DFT results

BiCuO2 in C2/m | HSE06 | volume 17.7 Å³/atom